harmonic transition-state theory on RPBE//rev-vdW-DF2 gives SiBr3N(CH3)2(ads) → N(CH3)2(ads) + SiBr3(ads) on C49-TiSi2(021) (Si termination, a < c < b) (remark: only an estimate, as no saddle converged) a log₁₀(k_−1/s⁻¹), reverse step, per site with θ = 1 for each reacting adsorbate, T = 300 °C of -4.1 and a log10 of the reaction probability per gas-surface collision at 300 °C of -22.5.
harmonic transition-state theory on RPBE//rev-vdW-DF2 gives O3(ads) → O2(ads) + O(ads) on Rh(111) at an O precoverage of 9.9 nm⁻² (1.01 nm² of surface per periodic cell) (remark: the layer rearranges into a higher form than its reference, and a lower one may exist; the saddle has no imaginary mode on a rigid slab; the search may have missed a lower arrangement of the layer) a log₁₀(k_−1/s⁻¹), reverse step, per site with θ = 1 for each reacting adsorbate, T = 300 °C of 2.8.
harmonic transition-state theory on optB88-vdW//rev-vdW-DF2 gives the elementary step MoN(CO)2* → Mo(CO)2* + N* over Mo/N-terminated β-Mo2N(001) (remark: the same calculation in rev-vdW-DF2 missed its lab check on barriers; the surface itself rearranges; the barrier may be far too high, as the path may not begin at the reactant's lowest pose) a log₁₀(k_−1/s⁻¹), reverse step, per site with θ = 1 for each reacting adsorbate, T = 300 °C of 1.8.
harmonic transition-state theory on r2SCAN+rVV10//rev-vdW-DF2 gives MoO2Br(a) → MoO2(a) + Br(a) on the Si-terminated (112) face of the tetragonal polymorph of MoSi2 (remark: the same calculation in rev-vdW-DF2 missed its lab check on barriers) a log₁₀(k_−1/s⁻¹), reverse step, per site with θ = 1 for each reacting adsorbate, T = 300 °C of 7.4.
harmonic transition-state theory on RPBE//rev-vdW-DF2 predicts that RuO3(OH)* → RuO3* + OH* on Ru(10-11) has a log₁₀(k_−1/s⁻¹), reverse step, per site with θ = 1 for each reacting adsorbate, T = 300 °C of 10.7.
harmonic transition-state theory on RPBE//rev-vdW-DF2 predicts that MoOI2* → MoI2* + O* on Mo(321) (remark: the barrier may be far too high, as the path may not begin at the reactant's lowest pose) has a log₁₀(k_−1/s⁻¹), reverse step, per site with θ = 1 for each reacting adsorbate, T = 300 °C of 4.7.
harmonic transition-state theory on r2SCAN+rVV10//rev-vdW-DF2 predicts that the conversion of adsorbed RuCl4 and adsorbed AlH3 into adsorbed AlH3Cl and adsorbed RuCl3 on Al-terminated RuAl(100) (remark: the same calculation in rev-vdW-DF2 missed its lab check on barriers; a bond is so stretched that an adsorbate may be little more than its pieces) has a log₁₀(k_−1/s⁻¹), reverse step, per site with θ = 1 for each reacting adsorbate, T = 300 °C of 2.3.
harmonic transition-state theory on optB88-vdW//rev-vdW-DF2 gives the reaction Hhfac* → hfac* + H* on Al-terminated θ-CuAl2(001) (Hhfac: hexafluoroacetylacetone (enol), hfac: hexafluoroacetylacetonate) (remark: the same calculation in rev-vdW-DF2 missed its lab check on barriers; the surface itself rearranges) a log₁₀(k_−1/s⁻¹), reverse step, per site with θ = 1 for each reacting adsorbate, T = 300 °C of -0.7.
harmonic transition-state theory on r2SCAN+rVV10//rev-vdW-DF2 gives the reaction Al(CH3)2(Cp)* → Al(CH3)(Cp)* + CH3* on Al-terminated Al3Ti(110) (remark: the same calculation in rev-vdW-DF2 missed its lab check on barriers; no saddle was found on the path; a reactant or product has no intact minimum) a log₁₀(k_−1/s⁻¹), reverse step, per site with θ = 1 for each reacting adsorbate, T = 300 °C of 11.9.
harmonic transition-state theory on RPBE//rev-vdW-DF2 gives BHF2* → BHF* + F* on Ir(211) (remark: only an estimate, as no saddle converged) a log₁₀(k_−1/s⁻¹), reverse step, per site with θ = 1 for each reacting adsorbate, T = 300 °C of 10.3 and a log10 of the reaction probability per gas-surface collision at 300 °C of -8.5.